amorphous InGaZnO4 generated with a cooling rate of 3 K/ps, Ga atom (bonded to 4 O; 3.75 Å from the defect) at an O vacancy (charge +2; the missing O was bonded to 3 In; nearest metals In at 2.2 Å, In at 2.3 Å, In at 2.4 Å, Zn at 2.8 Å and Ga at 3.4 Å)
functional: HSE06 on r2SCAN geometries
remark: such values missed their lab check; a learned potential made the glass; includes a lasting rearrangement of the glass
⁷¹Ga C_Q: 23.9 MHz

gaseous ScCl3(NH3)⁺, doublet, cation of: amminetrichloroscandium
functional: ωB97X-D3(BJ)
Hirshfeld partial charge on scandium: 0.69 e
minimum Hirshfeld charge on a single Cl atom: -0.15 e
max. Hirshfeld charge on one Cl atom: 0.04 e
net Hirshfeld charge on coordinated NH₃: 0.39 e
integrated spin density on the Sc atom (Hirshfeld partitioning): 0.00
lowest Hirshfeld spin population on a single Cl atom: 0.00

β-Si3N4(0001) slab terminated by 6.0 NH2 and 6.0 NH per square nanometer of surface, O atom (bonded to C and Al; accepting 2 H bonds from N) of intact adsorbed AlMe2(OiPr), 0.67 nm⁻² coverage
functional: PBEsol ΔSCF on r2SCAN+rVV10 geometries
remark: not checked against measurements
O 1s core-electron binding energy shift (ΔCEBE) from O bonded to both C and Al in an isolated (CH3)2AlOCH(CH3)2 molecule: -2.16 eV

amorphous SiO2 with 4.1 OH per nm², carrying the product of O-H* + Ru(C6H6)(chd) → O-Ru(C6H6)(chd·H)*, reaction Ru(C6H6)(chd·H)* + H2 → RuH(C6H6)* + chd·H2, slab cell with a surface area of 1.45 nm²
functional: HSE06-D3(BJ)//r2SCAN+rVV10
remark: not checked against measurements; a lower path may exist; one patch of a glass that a learned potential made; the precursor's own reaction is doubtful; the reference surface relaxed to a lower form; the slab has a lower form
activation energy from the adsorbed state: 1.19 eV
apparent barrier (transition state vs. separated reactants): 1.09 eV

Al-doped ZnO (P63mc, 2.78% of Zn sites substituted, 1.2×10²¹ cm⁻³), periodic dopants in charge state q = 0, undoped lattice parameters from r2SCAN, w/o SOC
functional: r2SCAN
remark: not checked against measurements
Fermi energy measured from the bottom of the conduction band: 1.205 eV

hydrogenated amorphous Si network (H12Si108) in which 10% of the atoms are H, one NH3 molecule, site: one cell's bottleneck, ring: 12 Si, center to nearest atom of undisturbed glass: 2.25 Å, shortest contact: H–H 1.79 Å
functional: r2SCAN+rVV10
remark: not checked against measurements; a learned potential made the glass; bonds of the glass change; for the intact gas, which may also react with the glass; another electronic state may be lower; a lower path may be missing; counted from a lower form of the glass
migration barrier from the lowest-energy site to the highest saddle point on the most favorable path through the glass: 3.86 eV

N adsorbed on Ir(111), 5.2 N/nm² adlayer (3 per cell), weakest-bound atom in its most stable position, in the presence of the other adatoms
functional: rev-vdW-DF2
remark: metastable, as a structure with two adatoms bonded lies lower
maximum host displacement Δr_max due to all N atoms in the cell: 0.08 Å
total host strain energy E_strain from all N atoms in the cell: 0.32 eV

a-In–Ga–Zn–O with cation ratio In:Ga:Zn = 3:1:1, defect-free
functional: r2SCAN ΔSCF
remark: such values missed their lab check; a learned potential made the glass
change in the mean binding-energy difference O 1s less In 3d (relative to crystalline In2O3, highest of 4 quenched samples): 0.03 eV
1 × standard deviation of the change in the average binding-energy difference, O 1s minus In 3d, over 4 melt-quenched models: 0.06 eV
change in the mean binding-energy difference O 1s less Zn 2p (relative to crystalline ZnO, mean over 4 quenched samples): -0.44 eV
change in the mean binding-energy difference O 1s less Zn 2p (relative to crystalline ZnO, lowest of 4 quenched samples): -0.51 eV
change in the mean binding-energy difference O 1s less Zn 2p (relative to crystalline ZnO, highest of 4 quenched samples): -0.37 eV
1 × standard deviation of the change in the average binding-energy difference, O 1s minus Zn 2p, over 4 melt-quenched models: 0.06 eV

Mo(110)/w-AlN(0001)/Mo(110) capacitor in short circuit, 10-cation-layer monodomain film, abrupt interfaces, body-centered cubic molybdenum strained to match
functional: PBEsol on r2SCAN+rVV10 geometries
remark: not checked against measurements
E⊥ in the film (normal to the film plane, negative if opposing P): 2.7 MV/cm

one HCl molecule on a substrate-free single-layer h-BN nanosheet with a triangular N-centered tetravacancy lined by 6 O atoms in place of the original rim atoms, at the maximum of the minimum-energy path through the sheet
functional: r2SCAN+rVV10
maximum guest harmonic frequency in the rigid-sheet approximation: 2891 1/cm
wavenumber of the guest's 2nd highest vibration in the harmonic approximation (sheet immobilised): 466 1/cm
3rd highest harmonic wavenumber of the guest with the sheet frozen: 347 1/cm
4th highest harmonic vibrational frequency of the guest with the sheet fixed: 261 1/cm
5th highest harmonic vibrational frequency of the guest with the sheet fixed: 192 1/cm
frozen-sheet imaginary wave number ν̃‡ along the reaction coordinate: 117 1/cm

loss of one O atom from adsorbed MoOCl4 to the Mo(110) surface, leaving MoCl4* and O*, at a hydrogen precoverage of 5.3 atoms per nm², lateral cell area: 1.12 nm²
functional: rev-vdW-DF2
remark: this method missed its lab check on clean surfaces' barriers; the saddle has no imaginary mode on a rigid slab; the top lies below the separated reactants or products
energy of the activated complex relative to the reactant in the gas phase: -5.85 eV
transition-state energy relative to that on the clean surface, both referenced to the gas phase: 0.07 eV

an N vacancy with added O near the interface of Si3N4 on Si(001), 0.1 Å into the Si from interface 1
functional: TASK
remark: one site in one model; the same calculation in HSE06 missed its lab check
trap energy ET − EV for the +1/0 transition, referenced to the Si valence band: 0.33 eV

CH2CCH on Co/Si-terminated CoSi2(110)
functional: rev-vdW-DF2
d_min(C–Si), adsorbate C to surface Si: 1.85 Å
d_min(C–Co), adsorbate C to surface Co: 1.96 Å
maximum C–H bond distance in the adsorbate: 1.10 Å
longest C-C bond length in the adsorbate: 1.44 Å

H at the asymmetric 52.2° grain boundary (3 -4 0)/(2 -11 10) (Σ75) in fcc Rh, most stable arrangement found, 3.69 solute atoms per nm²
functional: r2SCAN
minimum H-Rh distance: 1.75 Å
mean net atomic charge of the H solutes from Bader analysis: -0.13 e
average volume of Voronoi cells centered on H solute atoms: 9.5 Å³

reaction of HCl(aq) with the low-k SiOCH model cluster Si(CH3)3-OSiH3 that cleaves the Si–O bond, adduct-free direct pathway, 1 M etchant as a preformed complex, 3 added explicit waters
functional: B3LYP-D4/C-PCM
remark: this method missed its lab check
rise in G at 25 °C evaluated between the same two points as the ωB97M-V barrier: 99.5 kJ/mol

amorphous In-Ga oxide (In:Ga = 3:1), Ga atom (neighbours O at 1.80, 1.85, 1.88 and 1.89 Å; nearest metal In at 2.96 Å; 2.99 Å from the defect) at an O vacancy (charge +2; the missing O was bonded to 2 In and 1 Ga; nearest metals In at 2.4 Å, In at 2.5 Å, Ga at 3.0 Å, In at 3.2 Å and Ga at 3.4 Å)
functional: LAK ΔSCF on r2SCAN geometries
remark: not checked against measurements; a learned potential made the glass; without the cell's charged background, about 0.2 eV higher per unit of positive charge
Ga 2p core-level shift (CLS) from the mean Ga binding energy in the pristine film: 0.19 eV

cyclo[CH2CH2CH2CH2CH2] adsorbed on Al/Co-terminated CoAl(110)
functional: r2SCAN+rVV10//rev-vdW-DF2
remark: the same calculation in rev-vdW-DF2 missed its lab check; the slab's lower magnetic state isn't used
adsorption energy, with more negative values meaning stronger binding: -0.63 eV
formation energy ΔEf with respect to gaseous CH4 and H2: 3.30 eV

gas-phase dissociative electron attachment e⁻ + CH2FCH=CH2 → allyl⁻ + F, parent molecule: 3-fluoropropene, allyl: allyl radical
functional: ωB97M-V//ωB97X-D3(BJ)
remark: not checked against measurements
thermodynamic threshold (T = 0 K): 3.68 eV

electron-attachment-induced cleavage of vapor-phase RuH2Cl into neutral RuH2 and the atomic chlorine anion
functional: B2GP-PLYP-D3(BJ)//ωB97X-D3(BJ)
remark: not checked against measurements; a species has a lower, rearranged form
thermodynamic threshold (T = 0 K): -0.10 eV

gas-phase reaction TeH(NEtMe) → TeH + NEtMe
functional: CCSD(T)//PBE0-D3(BJ)
remark: not checked against measurements; spin-orbit coupling is treated only roughly
bond strength as the dissociation enthalpy at T = 298 K: 171.4 kJ/mol

half-reaction [Fe(OH)2(H2O)4]⁺(aq) + H⁺(aq) + e⁻ → [Fe(OH)(H2O)5]⁺(aq)
functional: ωB97M-V/C-PCM//B3LYP-D4 with no outer waters
remark: the same calculation in ωB97M-V/SMD missed its lab check
standard redox potential (vs. SHE): 1.10 V

•Ge≡Ge3 defect near the GeO2/Ge(001) interface in model 2, 0.2 Å into the Ge from interface 2, total charge 0, reaction: Ge• + H2 → Ge-H + H
functional: r2SCAN
remark: one path at one site in one model; the released atom ends up bonded, not free; only H's modes are counted; not checked against measurements
ΔZPE of the forward barrier for H: -0.160 eV
zero-point energy of the transition state minus that of the reactant state, with deuterium: -0.114 eV
ΔZPE‡_rev (H): -0.180 eV
ΔZPE‡_rev (D): -0.128 eV
reaction-energy shift from zero-point motion for ¹H: 0.020 eV
ΔZPE of reaction for D: 0.014 eV

reactant complex of the gas-phase reaction Ru(C2H5)Cp(CO) + Si(OH)2(OSiH3)2 → RuH(OSi(OH)(OSiH3)2)(C2H5)Cp(CO), singlet; second reactant: a molecular model of a geminal silanol; surface modeled: silica
functional: r2SCAN-D4//ωB97X-D3(BJ)
remark: not checked against measurements
enthalpy relative to the separated reactants at 298 K: -42.2 kJ/mol

gaseous Sn(SiCl3)Cl3, name: trichloro(trichlorosilyl)tin
functional: ωB97M-V//ωB97X-D3(BJ)
Cl 3p contribution to the orbital occupied by the extra electron at the optimized anion geometry: 32 %
Sn 5s contribution to the orbital occupied by the extra electron at the optimized anion geometry: 22 %
Sn 5p contribution to the orbital occupied by the extra electron at the optimized anion geometry: 16 %
Si 3s contribution to the orbital occupied by the extra electron at the optimized anion geometry: 15 %
Si 3p contribution to the orbital occupied by the extra electron at the optimized anion geometry: 8 %
excess-electron MO fraction outside the free atoms' occupied AO shells (optimized anion): 5 %

polar Pca2₁ ZrO2 containing Y on 6.25% of cation sites together with compensating O-site vacancies on 1.56% of O sites, in-plane cell vectors of the polar phase's (111) plane scaled by -3% biaxial strain, own orientation of lowest energy, one special quasi-random Zr30Y2O63 cell
functional: r2SCAN+rVV10
remark: not checked against measurements
minimum pseudocubic lattice parameter: 5.040 Å
middle pseudocubic lattice parameter: 5.073 Å
longest edge of the pseudocubic cell: 5.208 Å

the gas-phase dissociative ionization e⁻ + VO(OH) → VO⁺ + OH + 2 e⁻
functional: PBE0-D3(BJ)//ωB97X-D3(BJ)
remark: not checked against measurements
thermodynamic threshold (T = 0 K): 11.72 eV

gas-phase reaction Hf(nBu)Cl3 → HfCl3 + nBu
functional: a collision-limit estimate on ωB97M-V//PBE0-D3(BJ)
remark: not checked against measurements
upper bound on log10(k∞/s⁻¹) at 200 °C: -14.4
upper bound on log10(k∞/s⁻¹) at 300 °C: -8.5
upper bound on log10(k∞/s⁻¹) at 400 °C: -4.3

wurtzite-type Al0.67Sc0.33N with boron substituted on 16.7% of the cation sites, (0001) film, +1% biaxial strain, one Al24Sc16B8N48 SQS
functional: r2SCAN
remark: the same calculation in r2SCAN+rVV10 missed its lab check
electromechanical coupling factor kt²: 18.4 %

amorphous Ga-Zn oxide (Ga:Zn = 1:2), Zn atom (bonded to 4 O; 2.63 Å from the defect) at an O vacancy holding two H (charge 0; as two H on metals; the missing O was bonded to 1 Ga and 3 Zn; nearest metals Zn at 1.6 Å, Ga at 1.9 Å, Zn at 1.9 Å, Zn at 3.0 Å and Zn at 3.2 Å)
functional: r2SCAN
remark: such values missed their lab check; a learned potential made the glass
nuclear quadrupole coupling constant C_Q of ⁶⁷Zn: -26.6 MHz
asymmetry ηQ of the quadrupole coupling tensor: 0.80

elementary step SiI2CH2CHCH2* → CH2CHCH2* + SiI2* on CoSi(100) with mixed Co/Si termination
functional: optB88-vdW//rev-vdW-DF2
remark: the same calculation in rev-vdW-DF2 missed its lab check; a pose with a barely broken bond is lower; close to its periodic image, so may depend on the cell's size
forward activation barrier from the adsorbed reactant: 0.78 eV

the gas-phase dissociative electron attachment e⁻ + InMe2(iBu) → InMe2 + iBu⁻
functional: ωB97M-V//ωB97X-D3(BJ)
remark: not checked against measurements
thermodynamic threshold (T = 0 K): 2.55 eV

In(C4H4NO2)(H2O)5²⁺ (aq), octahedral, singlet, ligand bound by 1 amide N; ligand, in any protonation state: succinimidate
functional: ωB97M-V/SMD//B3LYP-D4 with no outer waters
Wiberg bond order from In to the ligand's amide N: 0.45
minimum In–water Wiberg bond order: 0.30
maximum In–OH₂ Wiberg bond index: 0.33